Computed values

Q: What does WC give for ordered Si₀.₅Sn₀.₂₅Ge₀.₂₅ in Cc (+2% strain applied along the [001] axis)?
A: The cell volume per atom is 24.1 Å³/atom.